First-principles data

| Compound | Symmetry | Functional | Result |
|---|---|---|---|
| A-site-ordered spinel Cr4FeLiO8 | - | HSE06 | theoretical bandgap 2.7 eV |
| Sr5In2P6 | Pbam | r²SCAN+rVV10 | modulus of rigidity 36.5 GPa; Young modulus 89.1 GPa; Poisson coefficient 0.22; ρ 4.15 g/cm³; B 53.2 GPa; Ranganathan–Ostoja-Starzewski anisotropy index 0.07 |